Calculations on NbN (P-62m) with OFR2 yield a mean density of states in a window of roughly ±0.4 eV centred on E_F of 0.157 states/eV per atom. With optB88-vdW, we obtain for Mg incorporated on the Hf sublattice in Hf2Ge (I4/mcm) (1 in 16) a mean density of states in a window of roughly ±0.4 eV centred on E_F of 0.524 states/eV per atom. With BLYP, we obtain for Pd substituting for Cu in Ni2CuAl3 (P4/mmm) (1 in 4) a mean density of states in a window of roughly ±0.4 eV centred on E_F of 0.304 states/eV per atom. Calculations on a neutral Hf vacancy in Mg2HfGa5 (P-1) (32-atom cell) with r2SCAN+SOC yield a mean density of states in a window of roughly ±0.4 eV centred on E_F of 0.344 states/eV per atom.